DFT (r2SCAN) gives a Ga atom (bonded to 4 O; 3.89 Å from the defect) (the lower in shift of 2 such) at an O vacancy holding one H (charge +1; as H on metal; the missing O was bonded to 1 In and 2 Zn; nearest metals Zn at 1.9 Å, Zn at 1.9 Å, In at 2.8 Å, Ga at 3.2 Å and Ga at 3.4 Å) in non-crystalline In–Ga–Zn oxide with [In]:[Ga]:[Zn] = 1:1:2 (remark: not checked against measurements; a learned potential made the glass; without the cell's charged background, about 0.2 eV higher per unit of positive charge; with the core hole its sign may differ) an initial-state Ga 1s binding energy relative to the average for gallium in the defect-free film of -0.21 eV and a change in the atom's initial-state Ga 1s binding energy on introducing the defect of -0.07 eV.
RPBE on r2SCAN geometries predicts that Pd migration by the vacancy mechanism in VN (space group P-6m2) (on N's site, paired with a vacancy of N, rich limits set by the pure elements or spontaneous vacancies, ignoring other compounds) (remark: the same calculation in r2SCAN missed its lab check; an upper bound; diffusion in real samples may be far faster) has an activation energy of diffusion with equilibrium vacancies, V-rich of 3.14 eV and an activation energy of diffusion with equilibrium vacancies, N-rich of 5.09 eV.
r2SCAN+rVV10 gives a polar Pca2_1 Hf0.5Zr0.5O2(001) slab between the Ti faces of two TiN(111) electrodes shorted together (8 cation planes thick, ordered alloy, rock-salt TiN strained to fit the film, abrupt single-domain model, polarization counted from cubic fluorite, with 1/2 O removed and 1/2 N added for each outermost cation at its top interface, polarized toward the top interface, planes counted from the interface that the polarization points away from) (remark: not checked against measurements; the film became distorted at an interface) a mean QTAIM charge of the cations in cation plane 1 of 2.20 e, a mean QTAIM charge of the cations in cation plane 2 of 2.67 e, a mean QTAIM charge of the cations in cation plane 3 of 2.67 e, a mean QTAIM charge of the cations in cation plane 4 of 2.67 e, a mean QTAIM charge of the cations in cation plane 5 of 2.67 e and a mean QTAIM charge of the cations in cation plane 6 of 2.62 e.
DFT (PBEsol) gives titanium atoms randomly occupying aluminum lattice sites in cubic nickel monoaluminide (space group Pm-3m) (6.1 defects per 100 lattice sites, i.e. 12% of the Al sublattice) a typical nearest-neighbor distance d(Ti–Ti) of 3.67 angstrom, a typical separation of Ti from its nearest Al neighbour of 2.87 angstrom, a typical separation of Ti from its nearest Ni neighbour of 2.48 angstrom, a typical nearest-neighbor distance d(Al–Al) of 2.86 angstrom, a typical separation of Al from its nearest Ni neighbour of 2.48 angstrom and a typical nearest-neighbor distance d(Ni–Ni) of 2.85 angstrom.
LAK on r2SCAN geometries gives a Ga atom (bonded to 5 O; 3.68 Å from the defect) at interstitial H (charge -1; as a hydroxyl; nearest metals Ga at 2.4 Å, Ga at 2.5 Å, Ga at 2.5 Å, In at 2.9 Å and Ga at 3.2 Å) in amorphous InGaO_x (In/Ga = 1/2) (remark: such values missed their lab check; a learned potential made the glass; metals trap two of the electrons, and in HSE06 such forms are almost never as stable as charge +1; the sign means little, as η is near 1) a nuclear quadrupole coupling constant C_Q of ⁷¹Ga of -14.7 MHz.
CCSD(T)//ωB97X-D3(BJ) gives cleavage of the ZnCl–OAc bond in gas-phase ZnCl(OAc) (remark: not checked against measurements) a bond dissociation energy at 0 K of 4.65 eV.
HSE06 on r2SCAN geometries gives a Ga atom (neighbours O at 1.83, 1.83, 1.85 and 1.89 Å; nearest metal Ga at 2.85 Å; 3.35 Å from the defect) at interstitial H (charge +1; as a hydroxyl; nearest metals Zn at 2.4 Å, Ga at 2.5 Å, Ga at 2.8 Å, Ga at 2.8 Å and Ga at 2.9 Å) in amorphous GaZnO_x (Ga/Zn = 2/1) (remark: such values missed their lab check; a learned potential made the glass; includes a lasting rearrangement of the glass) a nuclear quadrupole coupling constant C_Q of ⁷¹Ga of 16.9 MHz and a ηQ of 0.84.
HSE06-D3(BJ)//r2SCAN+rVV10 predicts that a neutral Sn atom on Ga's site in clean GaAs(111)B-2×2 (1.66 nm² cell) (remark: r2SCAN+rVV10 missed its lab check) has an E_seg(6→2), negative = favourable of -0.53 eV and an E_seg, 6th → 4th layer (negative if favorable) of -0.09 eV.
r2SCAN-D4/SMD//B3LYP-D4 gives the aqueous Ge(OH)3-OSiH3 + HF reaction (Ge–O cleavage, SiGe oxide cluster model) (etchant at 1 mol/L, no additional explicit waters, associative path) (remark: this method missed its lab check) a Gibbs free energy change from the separated reactants to the product complex at 25 °C of -0.6 kJ mol⁻¹.
transition-state theory on r2SCAN+rVV10 gives the reaction Si-O + H2S → Si-SH + H-O of one molecule with one Si-O bond in OSG network (SiCOH) of composition Si30C10O55H30 with a third as many CH3 groups as silicon atoms (a single typical 1.62 Å bond between the attacked Si (bound to 4 O) and the leaving O (bound to 2 Si, bond angle 137°)) (remark: not checked against measurements; the glass is a bond-switching model; rough, as the saddle's unstable mode wasn't resolved; the attacked bond doesn't fully break; no tunnelling or back reaction) a log10 prefactor (s⁻¹, incl. ZPE term, 25 °C) of 12.4, a log10 of the rate constant in s⁻¹ from the pre-reaction complex at 400 °C of -2.4, a log10 per-bond rate (s⁻¹, equilibrated with 1 bar of gas, 400 °C) of -9.7, a log10 prefactor (s⁻¹, incl. ZPE term, 400 °C) of 12.0, a log10 of the rate constant in s⁻¹ from the pre-reaction complex at 900 °C of 3.6 and a log10 per-bond rate (s⁻¹, equilibrated with 1 bar of gas, 900 °C) of -3.4.
rev-vdW-DF2 predicts that the reaction Rh(CH2CHCHCH2)(Cp)* → Rh(cyclo[CCHCHCHCH])(CH2CHCHCH2)* + H* on Rh(111) (remark: this method missed its lab check; an adsorbate's ring lies on the surface, and has nearly left its metal) has an activation energy from the adsorbed reactant of 0.54 eV.
RPBE//r2SCAN+rVV10 gives the ligand transfer F* + AlCl(CH3)2 → CH3* + AlFCl(CH3), which hands CH3 to a top In atom (originally bonded to 6 F; already with 1 CH3 in place of as many F) on (01-12) surface of InF3 (A = 1.17 nm² per surface cell) (remark: r2SCAN+rVV10 missed its lab check on barriers; a higher saddle may lie on the way; a lower path may exist; other bonds change too; the barrier may be largely the molecule's release from another site) a barrier for the reverse step, starting from the adsorbed products of 2.11 eV and an overall barrier including desorption (largest rise from any state to a later one) of 3.26 eV.
DFT (r2SCAN) predicts that N substituting for O, with H added, near the a-Al2O3/a-InGa3Zn2O8 interface (0.2 Å into the a-InGa3Zn2O8 from interface 1) (remark: one site in one model; a nearby site is lower; a lower state of another sort isn't counted; includes a wider rearrangement of the stack; an unsure charge correction; the passivant doesn't stay bonded at the defect; its depth differs with its charge; not checked against measurements) has an Eb(H) at EF = EV of a-InGa3Zn2O8 (vs. free H atom, Eb > 0 means bound) of 4.80 eV.
DFT (r2SCAN) gives a Zn atom (bonded to 4 O; 3.41 Å from the defect) at interstitial H (charge +1; as a hydroxyl; nearest metals Ga at 2.5 Å, Ga at 2.5 Å, Ga at 3.3 Å, Zn at 3.4 Å and Ga at 3.5 Å) in non-crystalline In–Ga–Zn oxide with [In]:[Ga]:[Zn] = 1:3:2 (remark: not checked against measurements; a learned potential made the glass; without the cell's charged background, about 0.2 eV higher per unit of positive charge; with the core hole its sign may differ) an initial-state Zn 1s binding energy relative to the average for zinc in the defect-free film of 0.02 eV and a change in the atom's initial-state Zn 1s binding energy on introducing the defect of 0.25 eV.
DFT (PBEsol) predicts that a single Nb adatom at a close-packed step of Ag(100) (remark: the same calculation in r2SCAN+rVV10 missed its lab check on barriers; the adatom is metastable, as it's lower once it enters or rearranges the surface) has an upper-terrace diffusion barrier (hopping) of 0.723 eV, a diffusion barrier for hopping along the lower step edge of 0.431 eV, an interlayer hopping barrier Ea, upper step edge → lower terrace of 1.191 eV, an Ehrlich–Schwöbel barrier via hopping (saddle-point energy at the step minus that on the terrace) of 0.544 eV, a step-edge exchange barrier for downward transport, referenced to the adatom at the upper edge of 0.318 eV and an ES barrier for descent by exchange, E_saddle(step) − E_saddle(terrace) of -0.328 eV.
DFT (LDA) gives t-phase Hf0.75Zr0.25O2 (P42/nmc) with 12.5% Sc (cation-site basis) and 3.12% compensating O vacancies (O-site basis) (fully relaxed Hf21Zr7Sc4O62 supercell, one special quasi-random structure) (remark: not checked against measurements) a direction-averaged optical permittivity of 5.26.